DFT results

Task: estimate the GGA-PBE result for monoclinic Co6Fe6Sc in C2/m, No. 12.
Answer: D_calc 7.77 g/cm^3, energy relative to competing phases 72 meV atom⁻¹, crystal binding energy relative to isolated atoms 4.96 eV atom⁻¹ and Fermi-level density of states 0.64 per eV per atom

Task: estimate the r²SCAN result for orthorhombic CLuMn2Si in Cmcm, No. 63.
Answer: formation energy per atom -0.50 eV atom⁻¹

Q: What does GGA-PBE give for ThCr2Si2-type HoIr2Si2?
A: The modulus of rigidity is 104.4 GPa and the Young's modulus E is 263 GPa.

Task: estimate the GGA-PBE result for tetragonal B2LaNi2 in I4/mmm, No. 139.
Answer: bulk modulus B0 116 GPa